First-principles data

Ba8Pd8O23 (space group P-1) by DFT (r2SCAN) => volume 15.4 Å³/atom
magnesium zinc oxide Mg<sub>3</sub>ZnO<sub>4</sub> (space group Pm-3m, cubic) by hybrid DFT (HSE06) => theoretical least direct gap 5.36 eV